amorphous HfO2 with 6.7 OH per nm², after adsorbing 0.8 HF per nm², reaction HF(g) → HF(surface, split or whole), 1.20 nm² cell by r2SCAN+rVV10 (remark: not checked against measurements; a rebuilt layer, which a real surface needn't reach; one patch of a glass that a learned potential made) => mean reaction energy (from zero up to this coverage) -1.70 eV
scission of the Si-N bond of SiF3-NHSiH3 (a Si3N4 model cluster) by HF2⁻ in aqueous solution, 3 further explicit waters, etchant at 1 mol/L, associative path by ωB97M-V/C-PCM//B3LYP-D4 (remark: this method missed its lab check; ωB97M-V's Si-N barriers are far below those from measured etch rates) => Gibbs energy barrier at 25 °C (largest rise from the reactants or any minimum reached first, even off the path) 30.1 kJ/mol, log10 of the Eyring rate per bond in s⁻¹ (25 °C, 1 mol/L of etchant) 7.5
amorphous TiO2 with 4.1 OH per 100 Å² of surface, reaction [C2H5O]* + HfCl4 → Cl* + [C2H5O]HfCl3 at a full inhibitor layer of ethanol (bound by EtOH + OH* → C2H5O* + H2O; 4.1 per nm²), less one molecule per cell,, 1.46 nm² cell, gas at 10 Pa by transition-state theory on HSE06-D3(BJ)//r2SCAN+rVV10 (remark: not checked against measurements; a higher saddle may lie on the way; in the adsorbed product the ligand only bridges to the surface; no saddle was found; one patch of a glass that a learned potential made; the product can fall back, so it assumes a further step that takes 1 s; the products lie above the transition state; with estimated vibrations) => log10 of the net rate per site in s⁻¹, ignoring competing reactions (150 °C) -2.1, log10 of the net rate per site in s⁻¹, ignoring competing reactions (250 °C) 0.2, log10 of the net rate per site in s⁻¹, ignoring competing reactions (350 °C) 3.2
NH2- and NH-covered beta-phase Si3N4(0001) (6.0 and 6.0 per nm², respectively), N atom (in Cl3H3MoN2; bonded to H, N and Mo) of the adsorbed product of the step N-MoCl4* + N2H4 → N-MoCl3(NHNH2)* + HCl (earlier: MoCl5 binds at N-H and loses Cl as HCl), coverage 0.67 per nm² by r2SCAN on r2SCAN+rVV10 geometries (remark: the product may have lower forms) => Bader charge of N (ground state) -0.84 e, Bader charge of N (with the core hole, counting its charge) -0.90 e, adsorbate's gain of Bader electrons with the core hole (which overstates the charge transfer) 0.27
adsorbate-free W(110), Ru atom (in C5H5Ru; bonded to 5 C, and to 4 W of the surface) of the adsorbed product of the step RuCp2 → Ru(C5H5)* + C5H5*, coverage 0.88 per nm² by r2SCAN+rVV10 (remark: the product may have lower forms) => shortest bond length Ru-C 2.31 Å, longest bond length Ru-C 2.34 Å, shortest bond length Ru-W (to the surface) 2.44 Å, longest bond length Ru-W (to the surface) 2.90 Å, height above the adsorbate-free surface's top heavy atom 1.9 Å
4H-SiC, Ag(i), net spin 1 μB at charge +2 and 0 μB at charge +1, in a metastable form at charge +1 by DD-r2SCAN (remark: such barriers missed their lab check, and real ones can be far lower) => Marcus capture barrier (hole capture at charge +1) 0.15 eV
an isolated pair of neutral B and Sr atoms, lowest electronic state found, spin-unrestricted by scalar-relativistic Hartree-Fock (remark: unlike r2SCAN's) => net number of unpaired spins (0.125 Å apart) 5, net number of unpaired spins (0.15 Å apart) 5, net number of unpaired spins (0.2 Å apart) 5, net number of unpaired spins (0.25 Å apart) 5, net number of unpaired spins (1.6 Å apart) 3
dissociation of adsorbed COH into CO* and H* on Si-terminated C54 TiSi2(111) by optB88-vdW//rev-vdW-DF2 (remark: the same calculation in rev-vdW-DF2 missed its lab check) => activation barrier from the adsorbed reactant 0.58 eV
5-layer stack of WS2 in AbA BcB CaC AcA CaC stacking, sites lettered from the bottom, anions in capitals by r2SCAN+rVV10 (remark: not checked against measurements) => interlayer binding energy (per interface) 22.53 meV/Å², electrostatic potential step (vacuum above minus below) -109.7 mV, out-of-plane 2D polarization (positive upward) -0.971 pC/m
amorphous SiO2 with 4.1 OH per 100 Å² of surface, reaction O-H* + MoCl5 → O-MoCl4* + HCl at a full inhibitor layer of butyl(dimethylamino)dimethylsilane (bound by SiMe2(nBu)(NMe2) + H* → SiC6H15* + C2H7N; 2.1 per nm²), less one molecule per cell,, 1.45 nm² cell by r2SCAN+rVV10 (remark: one patch of a glass that a learned potential made; the slab has a lower form) => reacting H-Cl distance at the transition state 1.47 Å, reacting Mo-O distance at the transition state 2.03 Å, reacting O-H distance at the transition state 1.30 Å, reacting Mo-Cl distance at the transition state 2.71 Å
bare Si(100), with buckled dimers (p(2×2)) versus methylated amorphous SiO2 (a model of SiOCH), with 2.8 Si-CH3 and 1.4 OH per nm², initial uptake of SiH4 with no inhibitor, precursor at 10 Pa by transition-state theory on optB88-vdW//r2SCAN+rVV10 (no better than guessing on published processes) (remark: r2SCAN+rVV10 missed its lab check on sticking probabilities; first steps on ideal surfaces, not a film's selectivity; one patch of a glass that a learned potential made; the slab may have a lower form; this approach missed its lab check on selectivity) => log10 of the uptake rate on bare Si over that on SiOCH (400 °C) 9.5, log10 of the uptake rate on bare Si over that on SiOCH (500 °C) 8.1
InGaZnO4 (P2/m), Ag on Ga's site, with its cations ordered, net spin 1 μB at charge -1 and 0 μB at charge -2 by DD-r2SCAN + one-dimensional multiphonon theory with HSE06 coupling (remark: other routes probably dominate; depends on where the coupling is taken; such values missed their lab check badly, and real capture can be far faster) => direct multiphonon capture cross-section at 300 K (hole capture at charge -2) 7e-23 cm²
polar orthorhombic (Pca21) ZrO2 with Y on 6.25% of the cation sites, Ti on 3.12% of the cation sites and compensating vacancies on 1.56% of the O sites, stress-free, one quasi-random Zr29Y2TiO63 cell by r2SCAN+rVV10 => mean Bader charge of Y 2.25 e, mean Bader charge of Zr 2.69 e, mean Bader charge of Ti 2.32 e, mean Bader charge of O -1.35 e
gas-phase reaction [Pb(OiPr)2]2 → 2 Pb(OiPr)2 by a collision-limit estimate on ωB97M(2)//PBE0-D3(BJ) (remark: not checked against measurements) => log10 of an upper bound on the high-pressure rate constant in s⁻¹ (200 °C) 1.6, log10 of an upper bound on the high-pressure rate constant in s⁻¹ (300 °C) 5.0, log10 of an upper bound on the high-pressure rate constant in s⁻¹ (400 °C) 7.5
the gas-phase reaction SiCl3(NHEt) → SiCl3 + NHEt by PBE0-D3(BJ) => Si-N distance to the leaving ligand in the reactant 1.676 Å, total Wiberg-Mayer bond order to the leaving ligand 0.91, relaxed force constant of the bond that breaks 492 N/m, Bader charge on the leaving ligand in the reactant -0.74 e, electronic dissociation energy to unrelaxed fragments 439 kJ/mol
wurtzite AlN with 12.5% Zn on the cation sublattice compensated by V_N on 4.17% of N sites, stress-free, one quasi-random Al42Zn6N46 cell by DFT-PBEsol => longitudinal sound speed along c at open circuit 9.75 km/s